First-principles data

We ran r²SCAN on Nb₁₂PdIn₃ (Pmmm, No. 47) and found that its resistivity times mean free path along worst axis is 23.6 ×10⁻¹⁶ Ω m².

When BeGeN₂ (Pna2₁, No. 33) is calculated with r²SCAN, the gap slope with pressure is 31.0 meV/GPa, the calculated gap slope with log volume is -6.47 eV, the calculated least direct gap slope with log volume is -6.47 eV and the hydrostatic bulk modulus is 209 GPa.

When TiGeAs (P4/nmm, No. 129) is calculated with r²SCAN, the mean interband ε2 from 800 to 2500 nm is 17.

When TiVGa₂ (P4/mmm, No. 123) is calculated with r²SCAN, the states at the Fermi level per eV per atom of its element (Ti 3d) is 0.55, the states at the Fermi level per eV per atom of its element (V 3d) is 0.72, the states at the Fermi level per eV per atom of its element (Ga 4s) is 0.006 and the states at the Fermi level per eV per atom of its element (Ga 4p) is 0.10.